the 180° domain wall on (31-40) in wurtzite ZnO, an IDB* with a kink every 3½ cells, whose step moves those kinks, at +5% biaxial strain across the polar axis
functional: r2SCAN+rVV10
remark: not checked against measurements
σ<sub>DW</sub>: 125.2 mJ/m²
domain-wall motion barrier per unit wall area: 22.4 mJ/m²
depinning field for rigid motion of the whole domain wall at 0 K: 6.5 MV/cm
polarisation difference between the two domains separated by the wall: 122.4 μC/cm²

neutral Ti atom interacting with a neutral Re atom in vacuum, lowest electronic state located, positive if the negative end points away from Re
functional: scalar-relativistic r2SCAN
dipole moment at a separation of 0.7 Å: -1.41 D
dipole moment at a separation of 0.8 Å: -1.85 D
dipole moment at a separation of 0.9 Å: -2.10 D
dipole moment at a separation of 1 Å: -2.64 D
dipole moment at a separation of 1.1 Å: -3.24 D
dipole moment at a separation of 1.2 Å: -3.68 D

CHOH on the Si-terminated (111) surface of NiSi<sub>2</sub>
functional: rev-vdW-DF2
shortest C-Si distance (adsorbate C, surface Si): 1.83 Å
C–H bond length in the adsorbate: 1.10 Å
C–O bond length in the adsorbate: 1.35 Å
O–H bond length in the adsorbate: 0.99 Å

InCl<sub>2</sub>(NSi<sub>2</sub>H<sub>6</sub>)⁻(g) → InCl(NSi<sub>2</sub>H<sub>6</sub>)⁻(g) + Cl(g)
functional: ωB97M-V//ωB97X-D3(BJ)
remark: not checked against measurements
D(0 K): 2.84 eV

amorphous 1:3:2 indium-gallium-zinc oxide, Ga atom (neighbours O at 1.82, 1.92 and 1.96 Å; nearest metal Zn at 3.07 Å; 1.81 Å from the defect) with the most spin in its sphere at an O vacancy holding one H (charge 0; as H on metal; the missing O was bonded to 1 In, 1 Ga and 1 Zn; nearest metals Zn at 1.8 Å, Ga at 1.8 Å, In at 2.5 Å, Ga at 3.1 Å and Zn at 3.2 Å)
functional: DFT-r2SCAN
remark: not checked against measurements; a learned potential made the glass; this method's Ga and In couplings were 30 to 70% too small in two measured radicals; the isotropic part lacks core polarization; this form is never the stable one in HSE06
Ga-69 isotropic HFCC: 2807 MHz
gallium-69 principal hyperfine value of least magnitude: 2736 MHz
⁶⁹Ga hyperfine tensor eigenvalue of second-largest magnitude: 2737 MHz
principal ⁶⁹Ga HFCC (largest in magnitude): 2948 MHz

unsupported (101) nanosheet comprising 8 cationic layers of orthorhombic Pca21-Hf<sub>0.5</sub>Zr<sub>0.5</sub>O<sub>2</sub>, polar axis along c, alternating Hf/Zr layers, 1 F⁻ added to the positive face and 1 F substituted for O on the negative face per 1×2 cell (74 Å²)
functional: PBEsol on r2SCAN+rVV10 geometries
remark: not checked against measurements; includes the effect of the field from its faces' net charge
surface excess energy per unit area, averaged over the top and bottom surfaces and referenced to the crystal and free HF and H<sub>2</sub>O at 0 K: 1.345 J/m2
E − E<sub>ref</sub> (ref.: bulk monoclinic P21/c with isolated HF and H<sub>2</sub>O at 0 K): 441.3 meV per cation
energy change ΔE on adding charges to the faces of the bare film by uptake of HF and loss of H<sub>2</sub>O (per pair, negative when favoured): -4.476 eV

gas-phase dissociative electron attachment e⁻ + C3H6 → allyl + H⁻, parent molecule: propene, allyl: allyl radical
functional: r2SCAN-D4//ωB97X-D3(BJ)
remark: not checked against measurements
thermochemical threshold E<sub>th</sub>(0 K): 2.74 eV

cubic zirconium monophosphide
functional: PBEsol + Boltzmann transport with electron-phonon scattering
remark: the same calculation in r2SCAN missed its lab check
electron-phonon resistivity ρ<sub>e</sub>-ph at T = 295 K: 22.9 μΩ·cm
carrier mean free path of the electrons at 295 K, as the ρλ product over the electron-phonon resistivity: 4.12 nm

amorphous 2:1:2 indium-gallium-zinc oxide, O atom (neighbours In at 2.06 Å (which has 4 O), In at 2.09 Å (5 O), In at 2.25 Å (6 O), In at 2.54 Å (7 O); 2.5 Å from the defect) at an O vacancy holding one H (charge +1; as H on metal; the missing O was bonded to 3 In; nearest metals In at 2.1 Å, In at 2.1 Å, In at 2.6 Å, In at 3.3 Å and Zn at 3.5 Å)
functional: HSE06 on r2SCAN geometries
remark: such values missed their lab check; a learned potential made the glass
¹⁷O QCC (C_Q): 3.05 MHz
quadrupolar asymmetry parameter η<sub>Q</sub>: 0.53

silicon-I, manganese interstitial (Mn<sub>i</sub>)
functional: DFT-r2SCAN
remark: may be far off, from a poor partition
QTAIM charge of the Mn atom with the defect in the +2 charge state: 0.82 e
QTAIM charge of the Mn atom with the defect in the +1 charge state: 0.61 e
QTAIM charge of the Mn atom with the defect in the 0 charge state: 0.46 e

W(110) (clean surface), reaction MoF6 → MoF4* + F* + F* (in which further bonds part too), A = 1.13 nm² per cell
functional: r2SCAN+rVV10
remark: not checked against measurements; other bonds change too
annealed-surface reaction energy, separated reactants to adsorbed products: -5.88 eV

amorphous 1:4:1 indium-gallium-zinc oxide, O atom (bonded to 3 Ga at 1.80 to 2.05 Å), defect-free, melt-quenched sample 2
functional: HSE06 on r2SCAN geometries
remark: such values missed their lab check; a learned potential made the glass
¹⁷O QCC (C_Q): 5.17 MHz